According to r²SCAN+rVV10, the reaction Si-CH3 + H2S → Si-SH + CH4 of one molecule with one Si-CH3 bond in amorphous hydrogenated silicon carbide (a-SiC:H) containing 42 at.% hydrogen (Si$_{40}$C$_{44}$H$_{60}$ model) (one representative bond (d = 1.89 Å), attacked Si with 4 C neighbours, leaving C with 3 H and 1 Si neighbours at 111°, 111°, 112° to the bond, pre-reaction complex) (remark: the glass is a bond-switching model) has a d(Si–C) between the attacked and leaving atoms of 1.88 Å, a r(Si_attacked–S_molecule) of 4.02 Å, an internuclear distance r from the transferred H to the S of the attacking molecule of 1.34 Å and a separation between the departing carbon and the hydrogen being transferred of 2.79 Å.